{"compound": "Sr4P2ClBr", "space_group": "P2/m", "system": "neutral Li at an interstitial site, periodic cell with 32 atoms", "method": "HSE06 hybrid DFT", "remark": "doubtful", "net spin moment of the cell [μB]": 0.000, "largest spin moment on one atom [μB]": 0.000}